Q: What does r²SCAN + Kubo-Greenwood on PBEsol geometries give for randomly distributed substitutional Pd on Cu sites in Cu (Fm-3m) (c = 25.0/100 per lattice site, no phonons, direction-averaged)?
A: The residual electrical resistivity is 12.4 micro-ohm cm and the residual resistivity per unit defect concentration is 0.50 μΩ cm per % of sites.

Q: What does LDA + Kubo-Greenwood on PBEsol geometries give for randomly placed Ru atoms on W sites in W (Im-3m) (12.0 per 100 lattice sites, atoms at rest, averaged over directions)?
A: The residual electrical resistivity is 31.5 micro-ohm cm and the residual resistivity per unit defect concentration is 2.6 μΩ cm per % of sites.

Task: estimate the LDA + Kubo-Greenwood on PBEsol geometries result for a-Ru65Ta35 (rapidly cooled from the melt, vibrations excluded) (remark: the same calculation in r2SCAN missed its lab check on glasses; a learned potential made the glass).
Answer: ρ0 129 micro-ohm cm

Task: estimate the LDA + Kubo-Greenwood on PBEsol geometries result for a-Ru60Ta15N25 (rapidly cooled from the melt, vibrations excluded) (remark: the same calculation in r2SCAN missed its lab check on glasses; its elements have begun to separate, so it may depend on the cell's size; a learned potential made the glass).
Answer: ρ0 147 micro-ohm cm

Q: What does LDA + Kubo-Greenwood on PBEsol geometries give for antisite disorder in RuAl (Pm-3m) (long-range order parameter 0.75, where 1 is ordered and 0 random, begun with parallel moments, atoms at rest, averaged over directions, two spin channels in parallel) (remark: not checked against measurements; spin mixing could raise it)?
A: The residual electrical resistivity is 160 micro-ohm cm.

Task: estimate the PBEsol + Kubo-Greenwood result for randomly placed I atoms on Ir sites in Ir (Fm-3m) (2.9 per 100 lattice sites, atoms at rest, averaged over directions).
Answer: residual electrical resistivity 15.7 micro-ohm cm and residual resistivity per unit defect concentration 5.4 μΩ cm per % of sites

Q: What does LDA + Kubo-Greenwood on PBEsol geometries give for a-W54B36N10 (rapidly cooled from the melt, vibrations excluded) (remark: the same calculation in r2SCAN missed its lab check on glasses; some light atoms bonded to each other; a learned potential made the glass)?
A: The ρ0 is 171 micro-ohm cm.

Q: What does LDA + Kubo-Greenwood on PBEsol geometries give for randomly distributed substitutional B on Al sites in Al1 Ni1 (Pm-3m) (mean over directions with stationary atoms, defect-to-lattice-site ratio 2.8:100, or 6% of the aluminum positions) (remark: many defects may have changed form on relaxing)?
A: The residual electrical resistivity is 14.1 micro-ohm cm and the residual resistivity per unit defect concentration is 5.0 μΩ cm per % of sites.

Q: What does r²SCAN + Kubo-Greenwood on PBEsol geometries give for amorphous Ti72C18N10 (melt-quenched, atoms at rest) (remark: this method missed its lab check on glasses; a learned potential made the glass)?
A: The ρ0 is 214 micro-ohm cm.

Q: What does r²SCAN + Kubo-Greenwood on PBEsol geometries give for antisite mixing between the sublattices of Mo1 Si2 (I4/mmm) (LRO parameter S = 0.50 (S = 1 ordered, S = 0 random), ferromagnetic starting moments, static lattice, direction-averaged, two-current model with spin channels in parallel) (remark: not checked against measurements; the true value may be far higher, owing to localization; the host has few or slow carriers, so it may be off severalfold; run without spin, though such a defect may be magnetic; the lattice partly rebuilt itself on relaxing; a cell changed shape, which a film might not allow; this functional tends to overestimate metals' moments; relaxed without spin)?
A: The residual electrical resistivity is 309 micro-ohm cm.

Q: What does LDA + Kubo-Greenwood on PBEsol geometries give for randomly placed Pd atoms on Rh sites in Rh (Fm-3m) (25.0 per 100 lattice sites, atoms at rest, averaged over directions)?
A: The residual electrical resistivity is 12.9 micro-ohm cm and the residual resistivity per unit defect concentration is 0.52 μΩ cm per % of sites.

Q: What does r²SCAN + Kubo-Greenwood on PBEsol geometries give for a-Ni48Al12C40 (rapidly cooled from the melt, vibrations excluded) (remark: this method missed its lab check on glasses; some light atoms bonded to each other; not fully relaxed; a learned potential made the glass)?
A: The ρ0 is 237 micro-ohm cm.